DFT results

When a neutral As vacancy (site 1 of 4) in InGa6As4Sb3 (P1) (28-atom cell, from the pure elements) is calculated with SCAN (remark: doubtful: it includes the strain energy of another functional's geometry), the defect formation enthalpy ΔH_f is 3.07 eV. When neutral antisite Te on the Cl sublattice (TeCl) in a sheet of SbTeCl (36-atom supercell, referenced to the pure elements) is calculated with PBEsol, the defect formation enthalpy ΔH_f is 1.94 eV. We ran PET-OMat-S+D3(BJ) (machine-learned potential) on a neutral Se interstitial in PbCd3Se2Te2 (Pm) (32-atom cell, from the pure elements) and found that its defect formation enthalpy ΔH_f is 0.68 eV. We ran SevenNet-l3i5 (machine-learned potential) on neutral antisite Bi on the As sublattice (BiAs) in Y3As2Bi (No. 164) (24-atom supercell, referenced to the pure elements) and found that its defect formation enthalpy ΔH_f is 1.69 eV.